the reaction RhCp(CO)2* + O* → RhCp(CO)* + CO2* on Rh(211) / optB88-vdW//rev-vdW-DF2 (remark: this method puts whole depositions too far uphill; a bond is so stretched that an adsorbate may be little more than its pieces) / reaction energy for separately adsorbed reactants and products 0.38 eV